[MS-PBEl] Y2HfN3 [I4/mmm, tetragonal], V_N⁰ defect (next to 4 Hf and 2 Y), 30-atom cell: mean density of states in a window of roughly ±0.4 eV centred on E_F = 0.207 states/eV per atom